DFT results

## TiNi4Au (F-43m)
PET-OMat-S (machine-learned potential) results
bulk modulus B_0: 185 GPa

## AgCuCdGeS4 (I-4)
DFT-PBEsol results
elastic modulus C13: 62.89 GPa
elastic modulus C33: 86.74 GPa
elastic modulus C44: 31.54 GPa
ν (Hill average): 0.358
speed of sound (longitudinal, polycrystalline): 4.627 km s⁻¹
v_t (polycrystal): 2.176 km s⁻¹